| formula | space group | functional | calculated widest gap near the Fermi level [eV] | calculated gap between filled and empty levels [eV] |
|---|---|---|---|---|
| cryolite (sodium hexafluoroaluminate) | - | HSE | 9.171 | 9.171 |
| MgPbSSe | P2/m | HSE | 1.233 | 1.233 |